As measured, CdSe (hexagonal, P63mc) has an electron affinity of 4.95 eV.
Q: What does MGGAC give for the (101) surface of CdSe (space group P42/mnm) (11.2 Å film)?
A: The electron affinity is 4.05 eV.